Computed values

B2GP-PLYP-D3(BJ)//ωB97X-D3(BJ) predicts that dissociative ionization of gas-phase PO2I by electron impact to give POI⁺ + O + 2e⁻ (remark: not checked against measurements) has a 0 K thermochemical limit for the reaction of 14.56 eV.
CCSD(T)//ωB97X-D3(BJ) predicts that the gas-phase dissociative ionization e⁻ + CH2FCF2 → CH2=CF2 + F⁺ + 2 e⁻ (parent molecule: 1,1,2-trifluoroethyl radical) (remark: not checked against measurements) has a 0 K thermochemical limit for the reaction of 19.23 eV.
PBE0-D3(BJ)//ωB97X-D3(BJ) predicts that the gas-phase dissociative electron attachment e⁻ + TaCpCl4 → TaCpCl3⁻ + Cl (remark: not checked against measurements; a ground state's spin is unsure) has a 0 K thermochemical limit for the reaction of 1.92 eV.
B2GP-PLYP-D3(BJ)//ωB97X-D3(BJ) predicts that the gas-phase dissociative electron attachment e⁻ + TaCl4Br → TaCl4⁻ + Br (remark: not checked against measurements; a ground state's spin is unsure) has a 0 K thermochemical limit for the reaction of 1.36 eV.
PBE0-D3(BJ)//ωB97X-D3(BJ) gives the gas-phase DEA reaction WSCl3 + e⁻ → WSCl2⁻ + Cl (remark: not checked against measurements; a ground state's spin is unsure) a 0 K thermochemical limit for the reaction of 1.92 eV.
r2SCAN-D4//ωB97X-D3(BJ) gives the gas-phase dissociative electron attachment e⁻ + IrCl2 → IrCl⁻ + Cl (remark: not checked against measurements; a ground state's spin is unsure) a 0 K thermochemical limit for the reaction of 2.24 eV.
PBE0-D3(BJ)//ωB97X-D3(BJ) gives the gas-phase dissociative electron attachment e⁻ + SiHMe2Cl → SiMe2Cl⁻ + H (remark: not checked against measurements) a 0 K thermochemical limit for the reaction of 2.39 eV.
PBE0-D3(BJ)//ωB97X-D3(BJ) gives the gas-phase dissociative ionization e⁻ + Hf(NEt2)2 → Hf(NEt2)⁺ + NEt2 + 2 e⁻ (remark: not checked against measurements) a 0 K thermochemical limit for the reaction of 9.35 eV.
r2SCAN-D4//ωB97X-D3(BJ) gives the gas-phase dissociative ionization e⁻ + SnCl2(NH3) → SnCl2⁺ + NH3 + 2 e⁻ (remark: not checked against measurements) a 0 K thermochemical limit for the reaction of 10.75 eV.
B2GP-PLYP-D3(BJ)//ωB97X-D3(BJ) predicts that the gas-phase ion-pair formation e⁻ + SiH2(CO) → SiH(CO)⁺ + H⁻ + e⁻ (remark: not checked against measurements) has a 0 K thermochemical limit for the reaction of 10.43 eV.
CCSD(T)//ωB97X-D3(BJ) gives the gas-phase dissociative ionization e⁻ + ZrCpMe2 → ZrMe2⁺ + Cp + 2 e⁻ (remark: not checked against measurements) a 0 K thermochemical limit for the reaction of 10.92 eV.
B2GP-PLYP-D3(BJ)//ωB97X-D3(BJ) predicts that electron-impact ion-pair formation from gas-phase SnF3I giving SnF2I⁺ and F⁻ (remark: not checked against measurements) has a 0 K thermochemical limit for the reaction of 10.05 eV.
ωB97M-V//ωB97X-D3(BJ) predicts that the gas-phase dissociative electron attachment e⁻ + SiCl3(NHtBu) → SiCl2(NHtBu) + Cl⁻ (remark: not checked against measurements) has a 0 K thermochemical limit for the reaction of 1.26 eV.
ωB97M-V//ωB97X-D3(BJ) gives the gas-phase dissociative electron attachment e⁻ + OiPr → iPr⁻ + O (parent molecule: isopropoxyl radical) (remark: not checked against measurements) a 0 K thermochemical limit for the reaction of 4.26 eV.
B2GP-PLYP-D3(BJ)//ωB97X-D3(BJ) predicts that the gas-phase dissociative electron attachment e⁻ + W(CO)4(NCMe) → W(CO)3(NCMe)⁻ + CO (NCMe: acetonitrile) (remark: not checked against measurements) has a 0 K thermochemical limit for the reaction of 0.35 eV.
r2SCAN-D4//ωB97X-D3(BJ) predicts that the gas-phase DEA reaction InF2(OH) + e⁻ → InF(OH)⁻ + F (remark: not checked against measurements) has a 0 K thermochemical limit for the reaction of 1.70 eV.
ωB97M-V//ωB97X-D3(BJ) gives Cl⁻ production by DEA to gas-phase MoCl3(NH2) with MoCl2(NH2) as the neutral fragment (remark: not checked against measurements) a 0 K thermochemical limit for the reaction of -0.27 eV.
ωB97M-V//ωB97X-D3(BJ) gives the gas-phase dissociative ionization e⁻ + Se(iPr)Cl → Se(iPr)⁺ + Cl + 2 e⁻ (remark: not checked against measurements) a 0 K thermochemical limit for the reaction of 11.24 eV.
PBE0-D3(BJ)//ωB97X-D3(BJ) predicts that dissociative ionization of gas-phase OsOF2 by electron impact to give OsOF⁺ + F + 2e⁻ (remark: not checked against measurements; a ground state's spin is unsure) has a 0 K thermochemical limit for the reaction of 14.29 eV.
B2GP-PLYP-D3(BJ)//ωB97X-D3(BJ) predicts that the gas-phase dissociative ionization e⁻ + Hf(NMe2)2(OH) → Hf(NMe2)(OH) + NMe2⁺ + 2 e⁻ (remark: not checked against measurements; a ground state's spin is unsure; the ion is taken intact, though it has a lower isomer) has a 0 K thermochemical limit for the reaction of 12.58 eV.
B2GP-PLYP-D3(BJ)//ωB97X-D3(BJ) predicts that Cu⁻ formation from gaseous Cu(PH3) by electron attachment with loss of neutral PH3 (remark: not checked against measurements) has a 0 K thermochemical limit for the reaction of -0.57 eV.
ωB97M-V//ωB97X-D3(BJ) predicts that dissociative ionization of gas-phase TiBr2 by electron impact to give TiBr⁺ + Br + 2e⁻ (remark: not checked against measurements) has a 0 K thermochemical limit for the reaction of 11.19 eV.
CCSD(T)//ωB97X-D3(BJ) predicts that the gas-phase DEA reaction COS + e⁻ → CS⁻ + O (remark: not checked against measurements) has a 0 K thermochemical limit for the reaction of 6.78 eV.
r2SCAN-D4//ωB97X-D3(BJ) gives formation of a rearranged Hf(CF3)Cl2⁺ ion via e⁻ + Hf(CF3)Cl3 → Hf(CF3)Cl2⁺ + Cl + 2e⁻ in the gas phase (remark: not checked against measurements) a 0 K thermochemical limit for the reaction of 11.11 eV.
ωB97M-V//ωB97X-D3(BJ) predicts that the gas-phase ion-pair formation e⁻ + PH3 → PH2⁺ + H⁻ + e⁻ (remark: not checked against measurements) has a 0 K thermochemical limit for the reaction of 12.42 eV.
PBE0-D3(BJ)//ωB97X-D3(BJ) gives the gas-phase dissociative ionization e⁻ + n-C3F7OCH3 → CH3OCF2CFCF3⁺ (rearranged) + F + 2 e⁻ (parent molecule: heptafluoropropyl methyl ether) a 0 K thermochemical limit for the reaction of 12.45 eV.
CCSD(T)//ωB97X-D3(BJ) predicts that the gas-phase dissociative ionization e⁻ + B(CF3)Cl2 → B(CF3)Cl + Cl⁺ + 2 e⁻ (remark: not checked against measurements) has a 0 K thermochemical limit for the reaction of 18.11 eV.
B2GP-PLYP-D3(BJ)//ωB97X-D3(BJ) predicts that the gas-phase dissociative ionization e⁻ + MoCp2Br → MoCpBr + Cp⁺ + 2 e⁻ (remark: not checked against measurements) has a 0 K thermochemical limit for the reaction of 12.12 eV.
r2SCAN-D4//ωB97X-D3(BJ) gives the gas-phase dissociative ionization e⁻ + RuO2F2 → RuO2F⁺ + F + 2 e⁻ (remark: not checked against measurements; the double hybrid and the other functionals disagree; a ground state's spin is unsure) a 0 K thermochemical limit for the reaction of 13.95 eV.
ωB97M-V//ωB97X-D3(BJ) predicts that the gas-phase dissociative electron attachment e⁻ + SH(OEt) → SH + OEt⁻ (remark: not checked against measurements) has a 0 K thermochemical limit for the reaction of 0.98 eV.
ωB97M-V//ωB97X-D3(BJ) gives the gas-phase dissociative ionization e⁻ + Y(SH)2 → Y(SH)⁺ + SH + 2 e⁻ (remark: not checked against measurements) a 0 K thermochemical limit for the reaction of 9.91 eV.
ωB97M-V//ωB97X-D3(BJ) gives I⁻ production by DEA to gas-phase InBrI with InBr as the neutral fragment (remark: not checked against measurements) a 0 K thermochemical limit for the reaction of -2.10 eV.